DFT results

1. monoclinic WMoS2Te2 (P2_1/m, no. 11), P atom occupying a S lattice site (P_S) (next to 3 W), 1/8 substitution: HSE06+D3(BJ) average DOS within approximately ±0.4 eV of the Fermi level 0.271 states/eV per atom
2. Hf4SSe4Te3 (P1), Ta substituting for Hf (next to 2 Se and 4 Te), 1 in 8: LDA average DOS within approximately ±0.4 eV of the Fermi level 0.279 states/eV per atom
3. monoclinic Ge9C (Cm, no. 8), neutral Ge vacancy (V_Ge) (site 4 of 5), 30-atom supercell: HSE03 average DOS within approximately ±0.4 eV of the Fermi level 0.180 states/eV per atom
4. B2 PdAl (Pm-3m), Pb substituting for Al, 1 in 16: AM05 average DOS within approximately ±0.4 eV of the Fermi level 0.343 states/eV per atom